compound & observed & method & direction-averaged hole mass m$_{h}$ (harmonic mean) [m₀] & Hill-averaged shear modulus G$_{H}$ [GPa] & polycrystalline Young's modulus (Hill) [GPa] & second-order elastic constant C$_{11}$ [GPa] & second-order elastic constant C$_{12}$ [GPa] \\
\hline
CsCl-type potassium bromide & KBr (Fm-3m): Young's modulus 27 GPa; KBr (rock salt, Fm-3m): shear modulus 7.9 GPa (single crystal, 300 K, Hill average of single-crystal constants, ultrasonic pulse) & r2SCAN meta-GGA & 1.116 & 10.15 & 25.85 & 45.75 & 5.61 \\